Computed values

Task: estimate the rSCAN result for CsPbICl2 (P4/mmm).
Answer: mean electron mass 0.19 electron masses

Task: estimate the GGA-PBEsol result for the neutral point defect V_Co in cubic Co2 Zr1 (Fd-3m, no. 227) (calculated in a cell of 24 atoms).
Answer: density of states within about 0.4 eV of the Fermi level 1.281 states/eV per atom

Task: estimate the HSEsol result for an ultrathin sheet of S2 Se1 Te5 Ti4.
Answer: calculated band gap 0.00 eV

Q: What does r²SCAN give for In3GaSb2P2 (Cmm2) (remark: doubtful: so small a gap may close between the k-points)?
A: The calculated band gap is 0.07 eV.

Task: estimate the GGA-PBEsol result for L11 PtAg (R-3m).
Answer: density of states within about 0.4 eV of the Fermi level 0.439 states/eV per atom

Q: What does WC give for the (11-20) rhombohedral Ca2 N1 surface (R-3m, no. 166) (d_slab = 3.6 Å) (remark: doubtful: it includes the strain energy of another functional's geometry)?
A: The surface energy is 0.82 J/m².

Task: estimate the LDA result for the (001) monoclinic Ge2 Si3 surface (C2/m, no. 12) (slab thickness 16.0 Å, H-passivated).
Answer: electron affinity 3.69 eV

Task: estimate the rVV10 result for monoclinic Al2 As3 Ga4 I3 (Cm, no. 8).
Answer: density of states within about 0.4 eV of the Fermi level 0.181 states/eV per atom